DFT results

We ran r²SCAN+DMFT at 600 K with a fixed double counting, paramagnetic on Sr5Ni2Pd11 (R-3m) (double counting: fixed, bands: r2scan, kelvin: 600) and found that its band gap of the paramagnetic state from DMFT is 0.0 eV.
When NaLaV2O6 (Fm-3m) (double counting: following, bands: r2scan, kelvin: 600) is calculated with r²SCAN+DMFT at 600 K, paramagnetic, the band gap of the paramagnetic state from DMFT is 0.0 eV, the largest long-time local moment (z component, paramagnetic DMFT) is 0.30 μ_B and the largest equal-time local moment along one axis in DMFT is 1.55 μ_B.
We ran PBEsol+DMFT at 600 K with a fixed double counting, paramagnetic on cubic CuNi₇ (Fm-3m, cubic) (double counting: fixed, bands: pbesol, kelvin: 600) and found that its band gap of the paramagnetic state from DMFT is 0.0 eV, its mass renormalisation factor within DMFT is 2.00, its DMFT Sommerfeld coefficient per mole of formula units is 120.3 mJ/(mol K²), its largest long-time local moment (z component, paramagnetic DMFT) is 0.30 μ_B and its largest equal-time local moment along one axis in DMFT is 1.03 μ_B.
When C14 Laves phase NbFe2 (P63/mmc) (double counting: fixed, bands: pbesol, kelvin: 600) is calculated with PBEsol+DMFT at 600 K with a fixed double counting, paramagnetic, the band gap of the paramagnetic state from DMFT is 0.0 eV, the mass renormalisation factor within DMFT is 1.87, the DMFT Sommerfeld coefficient per mole of formula units is 19.5 mJ/(mol K²), the largest long-time local moment (z component, paramagnetic DMFT) is 0.78 μ_B and the largest equal-time local moment along one axis in DMFT is 2.00 μ_B.